Simulation summary

1. B2 Ga2 In1 P5 (space group I-4m2, no. 119): PET-MAD-S 1.6 (machine-learned potential) volume 17 Å³ per atom
2. ZrTiS<sub>4</sub> (zirconium titanium sulfide) (space group P-4m2, no. 115), pressure: 6 GPa: DFT-PBEsol (remark: doubtful: the gap is so narrow that the bands may be crossed or inverted) calculated minimum direct energy gap 0.241 eV
3. Ge1 Hf2 O8 Si1 (space group I-4, no. 82), (110) plane strained biaxially by +1.2%: DFT-PBEsol (remark: doubtful) harmonic mean of the directional hole effective masses 1.429 mₑ
4. beta-Si<sub>3</sub>N<sub>4</sub>, (0001)-plane biaxial strain: +1.5%, cell clamped out of plane: GFN1-xTB (tight binding) strain-induced change in total energy 7.409 meV per atom, average in-plane stress (σ<sub>xx</sub> + σ<sub>yy</sub>)/2 (tensile > 0) 6.763 GPa
5. LiCuS (lithium copper sulfide) (space group P6<sub>3</sub>/mmc, no. 194), (0001) plane strained biaxially by +1%: DFT (r2SCAN) (remark: without LO-TO splitting) maximum zone-center phonon frequency (no LO-TO splitting) 359 cm^-1
6. W<sub>3</sub>MoO<sub>12</sub> (tungsten molybdenum oxide) (space group Pmm2, no. 25), (001) plane strained biaxially by +0.8%: PET-MAD-S 1.6 (machine-learned potential) lowest Γ-point phonon frequency excluding acoustic modes (imaginary reported as negative) -196.9 cm^-1
7. Hf1 S3 Se1 Sn1 (space group P3m1, no. 156), uniaxial [1-100] strain of +2.4%, laterally clamped: r2SCAN+rVV10 calculated minimum direct energy gap 1.725 eV
8. La4Y2O9 (space group R3), +1% biaxial strain in the (0001) plane: DFT (r2SCAN) strain-induced change in total energy 2.344 meV per atom, average in-plane stress (σ<sub>xx</sub> + σ<sub>yy</sub>)/2 (tensile > 0) 2.396 GPa
9. Ge1 Ni3 Pt1 Si3 (space group Pm, no. 6), uniaxial [010] strain of +1.2%: MACE-MPA-0 (machine-learned potential) strain-induced change in total energy 0.419 meV per atom, uniaxial tensile stress (negative in compression) 0.853 GPa
10. KLaZr<sub>2</sub>O<sub>6</sub> (potassium lanthanum zirconium oxide) (space group Pmm2, no. 25), pressure: 2 GPa: DFT-PBE volume 14 Å³ per atom
11. HfTi<sub>2</sub>TaO<sub>8</sub> (hafnium titanium tantalum oxide) (space group Cmmm, no. 65): CHGNet 0.3.0 (machine-learned potential) volume 12 Å³ per atom
12. K<sub>3</sub>TaNb<sub>2</sub>O<sub>9</sub> (potassium tantalum niobium oxide) (space group Cm, no. 8): DFT-PBE electron effective mass m* 0.52 mₑ